Crystal; Space group; System; Method; Result
Hf2Se6Ti; R-3; -1.5% (0001) biaxial strain; vdW-DF3-opt1; calculated band gap 0.0 eV
BeMgCd2TeSe3; Cm; -; AM05; enthalpy of formation -0.7 eV atom⁻¹